Computed values

Cs2LiYI6 (Fm-3m)
functional: r2SCAN+rVV10
E_form: -1.67 eV atom⁻¹

CrSnO(BO3) (Pnma, orthorhombic)
functional: r2SCAN
E_form: -2.22 eV atom⁻¹

Na2Co(SeO4)2·2H2O (P-1, triclinic)
functional: r2SCAN+U
E_form: -1.27 eV atom⁻¹

Pt2BrCl3 (P2_1, monoclinic)
functional: r2SCAN+rVV10
E_form: -0.48 eV atom⁻¹